compound	system	functional	remark	H–As bond length at the defect (64-site supercell, single k-point) [Å]	average distance between the defect B and its 4 neighbouring As atoms in a supercell of 64 lattice sites sampled at a single k-point [Å]
zincblende gallium arsenide	B–H defect pair (B_Ga–H_i), charge +1, Cs symmetry	PBEsol at r2SCAN's lattice	the structure may be metastable in r2SCAN	1.562	2.149